First-principles data

We ran HSE06 on In2Al3As5(010) [Cm] (t_film = 6.2 Å) and found that its calculated smallest direct gap is 1.311 eV.
We ran LDA on YSeO3F [P21/c] and found that its calculated smallest direct gap is 4.511 eV.
When a nanosheet of HfTiS4 [C2/m] (2L) is calculated with LDA, the calculated smallest direct gap is 0.303 eV.
When the (11-20) surface of InAl3P3Sb [R3m] (8.1 Å film) is calculated with LDA, the calculated smallest direct gap is 1.275 eV.
When InGa2As2Sb [Imm2] is calculated with HSE03, the calculated smallest direct gap is 0.191 eV.
When CsNaHgTe2(100) [I-4m2] (t_film = 11.9 Å) is calculated with PBEsol, the calculated smallest direct gap is 0.617 eV.
When the (110) surface of CsKAgSb [Ama2] (5.1 Å film) is calculated with HISS, the calculated smallest direct gap is 0.674 eV.
We ran HSE06 on SiC [R3m] and found that its calculated smallest direct gap is 3.466 eV and its mh* (harmonic average over directions) is 0.618 mₑ. Measurements on SiC (3C, F-43m) find a smallest direct gap of 6.0 eV (298 K). Measurements on SiC (4H, P63mc) find a hole mass of 1 m_e (density-of-states).
We ran HSE06 on K2Li3Br5(010) [C2/m] (t_film = 6.3 Å) and found that its calculated smallest direct gap is 4.948 eV.
When Li2CN2 [I4/mmm] is calculated with PBE0@PBE, the calculated smallest direct gap is 5.598 eV.
We ran r2SCAN on the (010) surface of Be2HgZnS4 [Cm] (7.3 Å film) and found that its calculated smallest direct gap is 2.688 eV.
We ran LDA on Cu2HgGeSe2Te2(110) [Fmm2] (t_film = 6.0 Å) and found that its calculated smallest direct gap is 0.680 eV.
When the (001) surface of SrSeO4 [I41/a] (6.1 Å film) is calculated with HSE03, the calculated smallest direct gap is 5.537 eV.
When the (010) surface of KSnH [P21/m] (11.4 Å film) is calculated with r2SCAN+SOC, the calculated smallest direct gap is 0.600 eV.
When Ga4AlN2As3(11-20) [R3m] (t_film = 5.5 Å) is calculated with HSE06, the calculated smallest direct gap is 1.304 eV.
When the (11-20) surface of In3AlAs4 [P3m1] (10.5 Å film) is calculated with HISS, the calculated smallest direct gap is 1.922 eV.
We ran HSE06 on Ga3Al3Sb2PAs3(010) [Cm] (t_film = 18.4 Å) and found that its calculated smallest direct gap is 1.670 eV.
We ran HSE06 on Li2MgZnN2(11-20) [R3m] (t_film = 5.2 Å) and found that its calculated smallest direct gap is 1.711 eV.
When β-BaZrF6 is calculated with HSE06, the calculated smallest direct gap is 8.871 eV.
We ran r2SCAN+D3(BJ) on a nanosheet of H3OBr [R3m] (3L) and found that its calculated smallest direct gap is 4.831 eV.
We ran HSE06 on arsenopyrite-type FeAsSe and found that its calculated smallest direct gap is 1.301 eV. When it is measured, the band gap is 0.6 eV (arsenopyrite type, ceramic, thermal gap, from resistivity at 600-900 K, resistivity vs temperature).
We ran r2SCAN+D4 on the (010) surface of MgZn3SSe3 [Cm] (10.0 Å film) and found that its calculated smallest direct gap is 2.836 eV.
When ZrPbO4 [I41md] is calculated with HSE06, the calculated smallest direct gap is 2.408 eV.
We ran HSE06 on the (001) surface of MgSi2O5 [Cmcm] (4.8 Å film) and found that its calculated smallest direct gap is 4.743 eV.